DFT results

According to r²SCAN+rVV10, LaCeCu2Bi2Sb2 in P4mm has an E_f of -0.74 eV per atom.